TiPd$_3$La$_2$Ge$_4$ in P-4m2, neutral Pd on the Ge site (site 1 of 3), 30-atom cell, chemical potentials of the pure elements by PBEsol → formation energy 0.68 eV
CdIn2GeO6 in R3, neutral Cd vacancy, 40-atom cell, from the pure elements by PET-OMat-S (machine-learned potential) → formation energy 4.44 eV
Ga$_5$Pd in I4/mcm, neutral Ga on the Pd site, Pd-rich case, periodic cell with 24 atoms by LDA (remark: doubtful: it includes the strain energy of another functional's geometry) → formation energy 2.51 eV
LaHfNbN3 in P21/m, neutral Nb vacancy, 24-atom cell, from the pure elements by r2SCAN+SOC (remark: doubtful: it includes the strain energy of another functional's geometry) → formation energy 2.80 eV